compound	space group	case	functional	result
Al₄CaCuGe₂	R3̄m	lattice parameters set to CaAuAl₄Ge₂ values	r2SCAN	density of states within about 0.2 eV of the Fermi energy 0.203 states/eV per atom
OSe₅Zn₆	P31m	-	PBEsol	longitudinal sound velocity vl (polycrystalline) 4.519 km/s; isotropic aggregate VS 2.317 km/s; elastic Debye temperature θD 283.9 K
NaLuO2	R3m	on the lattice of NaScO2	HLE17	calculated direct gap Eg,dir 6.460 eV
Mo₂S₅TeW	P3m1	-	HSE06+D3(BJ)	calculated electronic band gap 0.4 eV